zinc-blende SiGe, V_Si-P_Ge, an ordered alloy, charge 0, spin 1/2, about Cs symmetry, nucleus: P with 3 Si at 2.30 Å, part of the defect, 3.86 Å from the atom with the most spin | PBEsol on HSE06 geometries (remark: the isotropic part lacks core polarization; in a test radical the isotropic part was over 25% off the all-electron value) | ³¹P Fermi contact hyperfine constant 14.8 MHz | ³¹P anisotropic hyperfine coupling constant b (A∥ = a + 2b) 2.09 MHz